Simulation summary

[transition-state theory on rev-vdW-DF2//r2SCAN+rVV10] amorphous SiO2 with 4.1 OH/nm², tetrakis(dimethylamido)zirconium adsorbed on a full inhibitor layer of bis(dimethylamino)dimethylsilane (bound by SiMe2(NMe2)2 + H* → SiC4H12N* + C2H7N; 2.1 per nm²), less one molecule per cell,, 1.45 nm² surface unit cell, gas-phase pressure of 10 Pa (remark: not checked against measurements; one patch of a glass that a learned potential made; the reference layer relaxed to a lower form; the slab has a lower form; with estimated vibrations): log10(equilibrium coverage) of the molecularly adsorbed species at 250 °C, as a fraction of sites and with reactions neglected = -9.3